DFT results

According to DFT-r2SCAN, B1 Ba1 F2 Ga1 O3 (P63/m) (at T = 600 K) has a lattice heat conductivity of 1.4 W/m·K, an isotope-pure lattice thermal conductivity (LTC) of 1.4 W/m·K, a lattice thermal conductivity κL for 100 nm grains of 1.2 W/m·K, a lattice thermal diffusivity αL of 0.46 mm²/s, a CV of 2.96 MJ/(m³ K) and a heat-capacity-weighted anharmonic phonon linewidth as a percentage of frequency of 6.7.

According to r2SCAN+U, Cr2 In1 Mn1 O6 (P1) (at T = 600 K) has a κL along a of 5.1 W/m·K, a lattice thermal conductivity along [010] of 4.8 W/m·K and a κ_lat (c axis) of 5.2 W/m·K.

At the DFT-r2SCAN level, CdAl4P4Se (R3m) (at 300 K) shows a lattice heat conductivity of 17 W/m·K, an isotope-pure lattice thermal conductivity (LTC) of 17 W/m·K, a lattice thermal conductivity κL for 100 nm grains of 10 W/m·K, a lattice thermal diffusivity αL of 10 mm²/s, a CV of 1.62 MJ/(m³ K) and a heat-capacity-weighted anharmonic phonon linewidth as a percentage of frequency of 0.54.

According to DFT-r2SCAN, Ba1 Mg2 O8 P2 (R-3) (at T = 600 K) has a lattice heat conductivity of 2.6 W/m·K, an isotope-pure lattice thermal conductivity (LTC) of 2.7 W/m·K, a lattice thermal conductivity κL for 100 nm grains of 2.4 W/m·K, a lattice thermal diffusivity αL of 0.88 mm²/s, a CV of 2.99 MJ/(m³ K) and a heat-capacity-weighted anharmonic phonon linewidth as a percentage of frequency of 3.6.

At the r2SCAN+U level, Cr1 F5 Mn1 (C2/c) (at T = 300 K) shows a κL along a of 2.6 W/m·K, a lattice thermal conductivity along [010] of 1.3 W/m·K and a κ_lat (c axis) of 2.1 W/m·K.

At the DFT-r2SCAN level, O10 P2 Sn5 (P-1) (at T = 300 K) shows a lattice heat conductivity of 0.67 W/m·K, an isotope-pure lattice thermal conductivity (LTC) of 0.67 W/m·K, a lattice thermal conductivity κL for 100 nm grains of 0.61 W/m·K, a lattice thermal diffusivity αL of 0.38 mm²/s, a CV of 1.75 MJ/(m³ K) and a heat-capacity-weighted anharmonic phonon linewidth as a percentage of frequency of 4.5.

According to r2SCAN+rVV10, Al1 P3 Sr3 (Cmce) (at T = 600 K) has a κL along a of 1.3 W/m·K, a lattice thermal conductivity along [010] of 1.2 W/m·K and a κ_lat (c axis) of 1.5 W/m·K.

At the DFT-r2SCAN level, SrVTeO6 (P312) (at 600 K) shows a κL along a of 2.2 W/m·K, a lattice thermal conductivity along [010] of 2.2 W/m·K and a κ_lat (c axis) of 1.4 W/m·K.

At the DFT-r2SCAN level, K2 Pd3 S4 (Fddd) (at T = 300 K) shows a κL along a of 1.8 W/m·K, a lattice thermal conductivity along [010] of 1.9 W/m·K and a κ_lat (c axis) of 0.33 W/m·K.

At the DFT-r2SCAN level, Sc2O2S (P63/mmc) (at 300 K) shows a κL along a of 17 W/m·K, a lattice thermal conductivity along [010] of 17 W/m·K and a κ_lat (c axis) of 12 W/m·K.

According to DFT-r2SCAN, Hg1 Na2 O2 (I4/mmm) (at T = 600 K) has a κL along a of 2.3 W/m·K, a lattice thermal conductivity along [010] of 2.3 W/m·K and a κ_lat (c axis) of 3.7 W/m·K.

At the DFT-r2SCAN level, Cu2 F8 Zn1 (P21/c) (at T = 300 K) shows a lattice heat conductivity of 1.9 W/m·K, an isotope-pure lattice thermal conductivity (LTC) of 1.9 W/m·K, a lattice thermal conductivity κL for 100 nm grains of 1.6 W/m·K, a lattice thermal diffusivity αL of 0.66 mm²/s, a CV of 2.84 MJ/(m³ K) and a heat-capacity-weighted anharmonic phonon linewidth as a percentage of frequency of 4.2.